First-principles data

Q: What does r2SCAN with HSE06 band edges give for substitutional carbon on the oxygen site in monoclinic La2O2(O2) (space group C2/m) (Wyckoff position 4i (0.43, 0, 0.57))?
A: The unpaired electron count at charge +2 is 0.00, the unpaired electron count at charge +1 is 1, the unpaired electron count at charge 0 is 2, the unpaired electron count at charge -1 is 1 and the unpaired electron count at charge -2 is 0.00.

Task: estimate the r2SCAN+rVV10 result for monoclinic MgPuBr4 (space group P2/m).
Answer: 1L electron affinity 3.54 eV, net moment μ_net of the free-standing layer 6 μB per formula unit, layer thickness z_max − z_min from atomic coordinates 3.34 Å, repeat distance per layer in the bulk 6.29 Å and distance of closest approach between atoms of different layers 3.75 Å